Calculated properties

[r²SCAN] SrAuSnF₇ in Cmme: D_calc = 5.18 g cm⁻³, energy above the lowest-energy combination of other phases = 98 meV/atom, E_coh = 4.19 eV per atom
[r²SCAN] Ba₂NiRuTe₆ in C2: D_calc = 6.28 g cm⁻³, energy above the lowest-energy combination of other phases = 73 meV/atom, E_coh = 3.83 eV per atom, density of states at the Fermi level = 0.18 per eV per atom
[r²SCAN] Ta₂O₂N in P6₃/m: D_calc = 11.63 g cm⁻³, energy above the lowest-energy combination of other phases = 43 meV/atom, E_coh = 7.52 eV per atom, density of states at the Fermi level = 0.01 per eV per atom
[r²SCAN] Hf₅B₂ in P6̄m2: D_calc = 12.81 g cm⁻³, energy above the lowest-energy combination of other phases = 4 meV/atom, E_coh = 6.77 eV per atom, density of states at the Fermi level = 0.40 per eV per atom
[r²SCAN] Ga₃Al₂N₅ in Cmc2₁: D_calc = 5.04 g cm⁻³, energy above the lowest-energy combination of other phases = 2 meV/atom, E_coh = 5.01 eV per atom
[r2SCAN+U] MoOF in Pmn2₁: D_calc = 5.58 g cm⁻³, energy above the lowest-energy combination of other phases = 46 meV/atom
[r2SCAN+U+rVV10] MnBr₂ in R3̄m: D_calc = 4.41 g cm⁻³; vs lab value: MnBr2 (P-3m1): density = 4.385 g/cm³ (298 K, specific gravity 25/4 C)
[r²SCAN] MnV₁₁N₆H₂ in Cm: D_calc = 6.16 g cm⁻³, energy above the lowest-energy combination of other phases = 42 meV/atom, E_coh = 5.33 eV per atom, density of states at the Fermi level = 0.50 per eV per atom
[r2SCAN+rVV10] BiSi₂O₄ in C2: D_calc = 4.77 g cm⁻³, energy above the lowest-energy combination of other phases = 47 meV/atom, E_coh = 5.94 eV per atom, density of states at the Fermi level = 0.02 per eV per atom
[r²SCAN] NaCaAuHgAs2 in P21/m: D_calc = 7.20 g cm⁻³, energy above the lowest-energy combination of other phases = 30 meV/atom, E_coh = 2.77 eV per atom, density of states at the Fermi level = 0.02 per eV per atom
[r²SCAN] Ti₄Ru₃Cu₃ in P4/mmm, no spin: D_calc = 8.23 g cm⁻³, E_coh = 5.43 eV per atom, density of states at the Fermi level = 0.598 per eV per atom
[r²SCAN] In₂SbSe₅ in C2/m: D_calc = 5.77 g cm⁻³, energy above the lowest-energy combination of other phases = 22 meV/atom, E_coh = 3.00 eV per atom
[r²SCAN] Ti2CrSn4 in C2/m: D_calc = 6.70 g cm⁻³, energy above the lowest-energy combination of other phases = 88 meV/atom, E_coh = 3.83 eV per atom, density of states at the Fermi level = 0.57 per eV per atom
[r2SCAN+rVV10] CrZr2AsSe4 in C2/m: D_calc = 5.66 g cm⁻³, energy above the lowest-energy combination of other phases = 54 meV/atom, E_coh = 4.92 eV per atom, density of states at the Fermi level = 0.06 per eV per atom
[r²SCAN] TiMnCo₄Ge₂ in Amm2, no spin: D_calc = 8.70 g cm⁻³, E_coh = 4.30 eV per atom, density of states at the Fermi level = 1.151 per eV per atom
[r2SCAN+rVV10] Bi2Sb2S3 in R-3m: D_calc = 6.48 g cm⁻³, energy above the lowest-energy combination of other phases = 36 meV/atom, E_coh = 3.13 eV per atom, density of states at the Fermi level = 0.03 per eV per atom
[r²SCAN] Y₂NiSnSe₆ in Pnma: D_calc = 5.84 g cm⁻³, energy above the lowest-energy combination of other phases = 67 meV/atom, E_coh = 4.37 eV per atom, density of states at the Fermi level = 0.24 per eV per atom
[r²SCAN] BaGdO in P4/mmm: D_calc = 4.91 g cm⁻³, E_coh = 4.98 eV per atom, density of states at the Fermi level = 0.44 per eV per atom
[r2SCAN+rVV10] ZrWSe₄ in Pmmn: D_calc = 7.16 g cm⁻³, energy above the lowest-energy combination of other phases = 193 meV/atom, E_coh = 5.10 eV per atom, density of states at the Fermi level = 0.39 per eV per atom
[r²SCAN] Lu₂MgSnO₆ in P2₁/c: D_calc = 8.42 g cm⁻³, energy above the lowest-energy combination of other phases = 26 meV/atom, E_coh = 6.14 eV per atom
[r2SCAN+rVV10] AgScTe₃ in Cmcm, no spin: D_calc = 5.75 g cm⁻³, E_coh = 3.61 eV per atom, density of states at the Fermi level = 0.145 per eV per atom
[r²SCAN] BaSrHf₂N₄ in Pbca: D_calc = 7.17 g cm⁻³, energy above the lowest-energy combination of other phases = 68 meV/atom, E_coh = 5.99 eV per atom
[r²SCAN] CaYMnC₂ in Pnma: D_calc = 4.32 g cm⁻³, energy above the lowest-energy combination of other phases = 84 meV/atom, E_coh = 5.16 eV per atom, density of states at the Fermi level = 0.08 per eV per atom
[r2SCAN+U+rVV10] NiIrCl5 in C2/m: D_calc = 4.79 g cm⁻³, energy above the lowest-energy combination of other phases = 1 meV/atom
[r²SCAN] La₂ScNiPt₂C₄ in Pm: D_calc = 8.34 g cm⁻³, energy above the lowest-energy combination of other phases = 94 meV/atom, E_coh = 6.41 eV per atom, density of states at the Fermi level = 0.45 per eV per atom
[r2SCAN+rVV10] TaBF₈ in P2₁: D_calc = 4.46 g cm⁻³, energy above the lowest-energy combination of other phases = 1 meV/atom, E_coh = 5.47 eV per atom
[r2SCAN+rVV10] Sc₂Te₂S in C2/c: D_calc = 4.71 g cm⁻³, energy above the lowest-energy combination of other phases = 18 meV/atom, E_coh = 4.98 eV per atom
[r2SCAN+rVV10] Bi₂CuAlS₅ in Pmm2: D_calc = 5.67 g cm⁻³, energy above the lowest-energy combination of other phases = 82 meV/atom, E_coh = 3.75 eV per atom
[r2SCAN+U] CaVSiO₄F in C2/c: D_calc = 3.58 g cm⁻³, energy above the lowest-energy combination of other phases = 35 meV/atom
[r²SCAN] BaCu₄O₅ in C2/m: D_calc = 5.50 g cm⁻³, energy above the lowest-energy combination of other phases = 30 meV/atom, E_coh = 4.36 eV per atom
[r²SCAN] Au₃BO₄ in C2: D_calc = 9.82 g cm⁻³, E_coh = 4.25 eV per atom
[r2SCAN+rVV10] Mn₅AgAs₂ in Pmmn: D_calc = 7.09 g cm⁻³, energy above the lowest-energy combination of other phases = 19 meV/atom, E_coh = 3.60 eV per atom, density of states at the Fermi level = 0.47 per eV per atom